Computed values

Q: What does LDA give for cobalt at the nickel position in Sn₂NiCu₂Ag₃ (#115) (sublattice concentration 1/4)?
A: The density of states within about 0.4 eV of the Fermi energy is 0.417 states/eV per atom.

Task: estimate the mTASK result for a neutral lanthanum self-interstitial in Rh₄La₂MgSi₃ (#115) (30-site supercell).
Answer: density of states within about 0.4 eV of the Fermi energy 0.445 states/eV per atom

Task: estimate the PBEsol result for Cd3SnS2TeSe (Pmm2).
Answer: density of states within about 0.4 eV of the Fermi energy 0.154 states/eV per atom and formation energy referenced to the Pmm2 phases of Cd₃SnS₂Se₂ and Cd₃SnS₂Te₂ 6.467 meV atom⁻¹

Task: estimate the PBEsol result for indium at the palladium position (next to 10 Pd and 4 Te) in Pd₁₃Te₃ (#227) (sublattice concentration 1/26).
Answer: density of states within about 0.4 eV of the Fermi energy 0.594 states/eV per atom

Task: estimate the MS0 result for WRuO₅ (#51).
Answer: density of states within about 0.4 eV of the Fermi energy 0.188 states/eV per atom

Task: estimate the HSE06 result for Sc4SbP2S (Cmmm).
Answer: density of states within about 0.4 eV of the Fermi energy 0.223 states/eV per atom, shear modulus (VRH average) 63.73 GPa, VRH Young's modulus 156.3 GPa, highest Γ-point phonon frequency of the simulation cell 314.1 cm-1, formation energy referenced to the Cmmm phases of Sc₄Sb₃S and Sc₄P₃S 62.41 meV atom⁻¹ and polycrystalline Poisson's ratio ν (Hill average) 0.226

Task: estimate the PBEsol result for Co6ZnCd2Si3 (Cmmm) (remark: doubtful: it relaxed to a cell whose proportions differ from the given one's by over 8%).
Answer: density of states within about 0.4 eV of the Fermi energy 0.644 states/eV per atom, shear modulus (VRH average) 92.32 GPa, VRH Young's modulus 237.7 GPa, highest Γ-point phonon frequency of the simulation cell 403.1 cm-1, formation energy referenced to the P4/mmm phases of Co₂ZnSi and Co₂CdSi 13.50 meV atom⁻¹ and polycrystalline Poisson's ratio ν (Hill average) 0.287

Q: What does r2SCAN give for scandium at the yttrium position in Co₃Y₂Ge (#166) (sublattice concentration 1/8)?
A: The density of states within about 0.4 eV of the Fermi energy is 1.030 states/eV per atom.

Task: estimate the PBEsol result for Ti5Co7 (P-3m1).
Answer: density of states within about 0.4 eV of the Fermi energy 1.312 states/eV per atom, spin polarization near the Fermi level -6.87 %, shear modulus (VRH average) 83.52 GPa, VRH Young's modulus 220.6 GPa, elastic stiffness coefficient c11 345.7 GPa and elastic stiffness coefficient c12 115.6 GPa

Q: What does vdW-DF3-opt1 give for In₅MgO₈ (#216)?
A: The density of states within about 0.4 eV of the Fermi energy is 0.080 states/eV per atom.

Task: estimate the PBEsol+D3(BJ) result for antimony at the selenium position in Cu₂BeGeSe₄ (#121) (sublattice concentration 1/16).
Answer: density of states within about 0.4 eV of the Fermi energy 0.242 states/eV per atom

Q: What does HISS give for a neutral gallium-site vacancy (3-fold site) in Ga₅Sr₆N (#167) (24-site supercell)?
A: The density of states within about 0.4 eV of the Fermi energy is 0.384 states/eV per atom.